rhombohedral BiFeO$_3$, under biaxial strain of +3% in the (0001) plane by HSE06 => magnetic moment 0.00 μB/atom [lab value: BiFeO3 (perovskite): saturation moment per atom = 0.01 μB (in a saturating field, 5 K, weak ferromagnetism of canted antiferromagnet, epitaxial film, SQUID magnetometry)]